Simulation summary

Compound  System  Functional  Remark  E^f at EF of the metal electrode, vs. O2 molecules [eV]
interstitial O in a stack of amorphous HfO2 and amorphous SiO2 between TiN(001) electrodes with 1.7 more O per nm²  4.2 Å from the electrode's outer plane at interface 1 (with the amorphous HfO2), in the amorphous HfO2, 8.6×10¹³ per cm²  DFT-HSE06  one site in one model; the defect moves or rebonds away from this site; includes a wider rearrangement of the stack; only one void was searched; not checked against measurements  -3.83